Computed values

## monoclinic MgCdZn2SeS3 (Cm, no. 8)
HSE06 results
remark: doubtful: it includes the strain energy of another functional's geometry
energy relative to the composition-weighted average of MgCdZn2S4 and MgCdZn2Se4 in their R3m forms: 20.09 meV per atom

## monoclinic MgCdZn2Se3S (Cm, no. 8)
SOGGA results
remark: doubtful: it includes the strain energy of another functional's geometry
energy relative to the composition-weighted average of MgCdZn2S4 and MgCdZn2Se4 in their R3m forms: -6.549 meV per atom